{"compound": "Fe3NiO4", "space_group": "Pmmm", "system": "-1% biaxial strain in the (001) plane", "method": "GGA-PBEsol", "longest O–X distance (X = first-shell neighbor) [Å]": 2.145, "perpendicular strain ε⊥ along the (001) normal [%]": 1.532}